TaPt2, (001) film, about 10 Å thick, with Ni for the outermost Pt; BEEF-vdW; vacuum work function 4.69 eV
La2ScTiO6 [P21/c], (010) surface, 11.3 Å film; HSE06; max. atomic spin moment m_s 0.714 μB
YPd2Al [P6_3/mmc], Al-site Si, 1 of 8 replaced; r2SCAN+rVV10; density of electronic states g(E) within roughly 0.4 eV on either side of the Fermi level 0.509 states/eV per atom
Sr2PtH4 [I4/mmm], neutral Pt-site vacancy, 35-atom host supercell; r2SCAN; computed largest gap near E_F 1.921 eV; computed electronic gap between occupied and empty levels 1.921 eV
LiCrBr4 [P2/m]; TASK; magnetization M 0.50 μB per atom
WGe2 [I4/mmm], V substituting for W, 1 in 9; r2SCAN; length of lattice vector a 3.317 angstrom; unit-cell edge length c 8.177 angstrom; mean dopant–neighbour distance over the 10 closest atoms 2.688 angstrom; ΔV/V (per-atom volumes) -0.462 %
V7Ir [Im-3m]; LDA; computed bandgap 0.00 eV
lead borophosphate [P3_121], neutral interstitial Li, 24-atom host supercell; HSE06; computed largest gap near E_F 3.653 eV; computed electronic gap between occupied and empty levels 1.141 eV; total magnetization of the cell 1 μB; max. atomic spin moment m_s 0.103 μB
Cs3Au2I [C2/c]; LDA (remark: doubtful: it includes the strain energy of another functional's geometry); ΔH_f -0.62 eV atom⁻¹
chalcopyrite silver indium diselenide, Se-site As, 1 of 20 replaced; LDA; computed electronic gap between occupied and empty levels 0.000 eV
InGaAs2 [R-3m], (11-20) slab, d_slab = 7.7 Å; r2SCAN; vacuum work function 4.84 eV
ScPd6Sb [P4/mmm], Sb-site Ga, 1 of 4 replaced; r2SCAN; length of lattice vector a 5.603 angstrom; unit-cell edge length c 4.008 angstrom; mean dopant–neighbour distance over the 12 closest atoms 2.788 angstrom; ΔV/V (per-atom volumes) -1.118 %